Computed values

An O atom (bonded to 2 Ga and 1 Zn at 1.83 to 1.96 Å) in amorphous ternary oxide containing gallium and zinc in a mole ratio of 1 to 1 (pristine, quenched model 8) was studied in r²SCAN with semicore states (remark: such values missed their lab check; a learned potential made the glass; the sign means little, as η is near 1), where its C_Q(¹⁷O) equals 4.71 MHz. An O atom (bonded to 1 In and 3 Zn; 3.08 Å from the defect) at an O vacancy (charge +2; the missing O was bonded to 2 In and 2 Zn; nearest metals Zn at 2.1 Å, In at 2.2 Å, In at 2.3 Å, Zn at 2.4 Å and Zn at 3.2 Å) in amorphous oxide with a metal composition of In:Ga:Zn = 5:1:6 was studied in HSE06 on r²SCAN geometries (remark: such values missed their lab check; a learned potential made the glass; the sign means little, as η is near 1), where its C_Q(¹⁷O) equals -1.69 MHz.